Simulation summary

The neutral v_Zn defect (site 3 of 8) in Zn8S5SeTe2 (space group P3m1, no. 156) (48-atom cell) was studied in GGA-PBEsol, where its theoretical largest gap near E_F equals 0.510 eV and its theoretical gap between the highest occupied and lowest unoccupied levels equals 0.000 eV.